Simulation summary

HSE06 predicts that Cr_La in A-La2O3 (overall spin moment 2 μB when the defect charge is +1, 3 μB when it is 0) (remark: such barriers missed their lab check, and real ones can be far lower) has a non-radiative electron-capture barrier by Marcus theory, starting from charge state +1 of 0.08 eV.
DD-r2SCAN gives a H_i-B_Al pair in AlN (spin state with total moment 1 μB for defect charge 0 and 0 μB for defect charge -1, metastable form of the defect at charge 0) (remark: one charge is never the lowest (negative U); such barriers missed their lab check, and real ones can be far lower) a Marcus barrier height for hole trapping at the defect with charge -1 of 0.70 eV.
r2SCAN gives a v_Ga-S_O pair in monoclinic Ga2O3 (Ga site with 4 O neighbours at a mean 1.84 Å and O site with 3 Ga neighbours at a mean 1.87 Å, magnetic moment 0 μ_B at q = +3 and 1 μ_B at q = +2) (remark: it has rearranged away from the named sites; the same atoms are lower as another defect; one charge is never the lowest (negative U); one vibration describes it poorly; the host also self-traps holes; from an extrapolated curve; such barriers missed their lab check, and real ones can be far lower) a Marcus barrier height for hole trapping at the defect with charge +2 of 0.09 eV.
HSE06 predicts that Re on Cd's site in zinc-blende CdTe (F-43m) (net spin 4 μB at charge +1 and 5 μB at charge 0, in a metastable form at charge +1) (remark: such barriers missed their lab check, and real ones can be far lower) has a non-radiative electron-capture barrier by Marcus theory, starting from charge state +1 of 0.26 eV and a Marcus barrier height for hole trapping at the defect with charge 0 of 0.06 eV.
HSE06 gives Cd on Si's site in diamond cubic Si (Fd-3m) (net spin 2 μB at charge 0 and 1 μB at charge -1) (remark: the spin is unsure; the carrier changes its orbital on the way; such barriers missed their lab check, and real ones can be far lower) a non-radiative electron-capture barrier by Marcus theory, starting from charge state 0 of 0.59 eV and a Marcus barrier height for hole trapping at the defect with charge -1 of 0.26 eV.
HISS predicts that C_i in baddeleyite (ZrO2) (spin state with total moment 0 μB for defect charge +4 and 1 μB for defect charge +3, metastable form of the defect at charge +3) (remark: one charge is never the lowest (negative U); other motions may carry the capture; such barriers missed their lab check, and real ones can be far lower) has a non-radiative electron-capture barrier by Marcus theory, starting from charge state +4 of 0.03 eV.
DD-r2SCAN predicts that Ag_Si in quartz (SiO2) (P3_221) (spin state with total moment 1 μB for defect charge -2 and 0 μB for defect charge -3, metastable form of the defect at charge -2) (remark: an unsure charge correction; one vibration describes it poorly; other motions may carry the capture; such barriers missed their lab check, and real ones can be far lower) has a non-radiative electron-capture barrier by Marcus theory, starting from charge state -2 of 0.20 eV.
r2SCAN predicts that Ge_P in InP (overall spin moment 1 μB when the defect charge is 0, 0 μB when it is -1) (remark: from an extrapolated curve; such barriers missed their lab check, and real ones can be far lower) has a non-radiative electron-capture barrier by Marcus theory, starting from charge state 0 of 1.87 eV, a classical activation energy for hole capture at charge -1, from the CC diagram of 0.03 eV and a Marcus barrier height for hole trapping at the defect with charge -1 of 0.01 eV.